FH3O4S [Pnma] was studied in r2SCAN+rVV10 shifted to the HSE06 gap, where its optical absorption edge at 1 μm⁻¹ (direct transitions only) equals 9.03 eV, its calculated onset energy in excess of the band gap Eg equals 1.27 eV, its optical absorption edge at 10 μm⁻¹ (direct transitions only) equals 10.09 eV, its 589 nm absorption coefficient due to k-conserving transitions equals 0.00 per μm and its ideal solar cell efficiency for a 0.5 μm thick absorber with direct absorption only equals 0.0 %. Within r2SCAN shifted to the HSE06 gap, NaBe2F5 [C2] is found to have an optical absorption edge at 1 μm⁻¹ (direct transitions only) of 9.31 eV, a calculated onset energy in excess of the band gap Eg of 0.18 eV, an optical absorption edge at 10 μm⁻¹ (direct transitions only) of 10.46 eV, a 589 nm absorption coefficient due to k-conserving transitions of 0.00 per μm and an ideal solar cell efficiency for a 0.5 μm thick absorber with direct absorption only of 0.0 %. AlClS [C2/m] was studied in r2SCAN+rVV10 shifted to the HSE06 gap, where its optical absorption edge at 1 μm⁻¹ (direct transitions only) equals 5.42 eV, its calculated onset energy in excess of the band gap Eg equals 0.53 eV, its optical absorption edge at 10 μm⁻¹ (direct transitions only) equals 6.19 eV, its 589 nm absorption coefficient due to k-conserving transitions equals 0.00 per μm and its ideal solar cell efficiency for a 0.5 μm thick absorber with direct absorption only equals 0.0 %. RbBiSiS4 [P21/c] was studied in r2SCAN+rVV10 shifted to the HSE06 gap, where its optical absorption edge at 1 μm⁻¹ (direct transitions only) equals 3.03 eV, its calculated onset energy in excess of the band gap Eg equals 0.32 eV, its optical absorption edge at 10 μm⁻¹ (direct transitions only) equals 3.43 eV, its 589 nm absorption coefficient due to k-conserving transitions equals 0.00 per μm and its ideal solar cell efficiency for a 0.5 μm thick absorber with direct absorption only equals 4.2 %.